| compound | space group | case | functional | energy of substitution [eV] |
|---|---|---|---|---|
| TaCo2Al | Fm-3m | Ni_Al, 1 out of 8 | GGA-PBEsol | 1.15 |
| HfTe2 | P63mc | Sc_Hf, 1 out of 8 | r2SCAN+D3(BJ) | -0.68 |
| HfZrZn4 | F-43m | Y_Hf, 1 out of 4 | LDA | -0.09 |
| YZrZn | Cmcm | Hf_Zr, 1 out of 12 | PET-OMat-S (machine-learned potential) | 0.10 |